| Crystal | Theory | Shortest Lu-N distance, centre to ligand [angstrom] | r$_{max}$(Lu–N), central atom to ligand [angstrom] | IAO atomic charge at the Lu centre [e] | Atoms-in-molecules (AIM) charge of the central Lu atom [e] | M–M distance, where M is the central atom [angstrom] |
|---|---|---|---|---|---|---|
| gaseous [Lu(NEtMe)3]2 | PBE0-D3(BJ) | 2.110 | 2.338 | 1.10 | 2.06 | 3.376 |